We ran PBEsol+D3(BJ) on Sb substituting for Ge in α-cristobalite GeO2 (P41212) (1 in 8) (remark: doubtful: it includes the strain energy of another functional's geometry) and found that its substitution energy is 2.12 eV.

When Co substituting for Ni in monoclinic lanthanum rhodium nickel boride (LaRh2NiB) (No. 10) (on 1 of 6 sublattice sites) is calculated with HSE06 (remark: doubtful: it includes the strain energy of another functional's geometry), the substitution energy is 0.88 eV.

We ran PET-OMAD-S (machine-learned potential) on Sb substituting for Se (site 1 of 3) in monoclinic W2Nb2S5Se3 (No. 6) (on 1 of 6 sublattice sites) (remark: doubtful: it includes the strain energy of another functional's geometry) and found that its substitution energy is 1.79 eV.

When Rh substituting for Co (site 2 of 2) in trigonal calcium cobalt phosphide (CaCo2P2) (No. 154) (on 1 of 12 sublattice sites) is calculated with r²SCAN+rVV10, the substitution energy is -0.47 eV.

We ran HSE06 on La substituting for Y in orthorhombic yttrium palladium indium germanide (Y2Pd4InGe3) (No. 21) (on 1 of 6 sublattice sites) and found that its substitution energy is -0.29 eV.

We ran PET-OMat-S (machine-learned potential) on Sc substituting for Ta in L12 Ir3Ta (on 1 of 8 sublattice sites) and found that its substitution energy is -0.18 eV.

We ran HSE06 on Cr substituting for vanadium in tetragonal Sc-V-Ni compound Sc2VNi9 (No. 123) (on 1 of 4 sublattice sites) and found that its substitution energy is 2.75 eV.

We ran r2SCAN on Ni substituting for Mo in rhombohedral MoB2 (on 1 of 8 sublattice sites) and found that its substitution energy is 2.17 eV.

When Cl substituting for N (site 2 of 7) in monoclinic hafnium zirconium titanium nitride (HfZr5TiN7) (No. 8) (on 1 of 21 sublattice sites) is calculated with r²SCAN+SOC (remark: doubtful: it includes the strain energy of another functional's geometry), the substitution energy is 2.84 eV.

We ran optPBE-vdW on Ru substituting for Ir in monoclinic Fe-Ir-Co compound FeIr4Co3 (No. 12) (on 1 of 16 sublattice sites) (remark: doubtful: it includes the strain energy of another functional's geometry) and found that its substitution energy is 0.27 eV.

When I substituting for Se (site 2 of 3) in monoclinic As2Se3 (P21/c) (1 in 24) is calculated with PET-OMat-S (machine-learned potential) (remark: doubtful: it includes the strain energy of another functional's geometry), the substitution energy is 0.44 eV.

When La substituting for Ba in tetragonal Ba-Ag-Sn compound BaAg2Sn2 (No. 139) (on 1 of 5 sublattice sites) is calculated with r²SCAN+SOC (remark: doubtful: it includes the strain energy of another functional's geometry), the substitution energy is -0.06 eV.

When Na substituting for Ti in MoSi2-type PdTi2 (No. 139) (on 1 of 18 sublattice sites) is calculated with PBEsol (remark: doubtful), the substitution energy is 2.80 eV.

When In substituting for Ga (next to 2 As, 1 P and 1 Sb) in monoclinic Ga6PAs3Sb2 (No. 5) (on 1 of 24 sublattice sites) is calculated with r²SCAN+SOC (remark: doubtful: it includes the strain energy of another functional's geometry), the substitution energy is 0.19 eV.

When Pb substituting for Ti (site 1 of 4) in rhombohedral VTi4C2N3 (No. 160) (on 1 of 16 sublattice sites) is calculated with r²SCAN+SOC, the substitution energy is 9.76 eV.

When Pt substituting for Li (next to 1 As, 3 Li and 2 Sb) in orthorhombic Li4Cs2AsSb (No. 25) (on 1 of 16 sublattice sites) is calculated with optB88-vdW (remark: doubtful: it includes the strain energy of another functional's geometry), the substitution energy is 1.06 eV.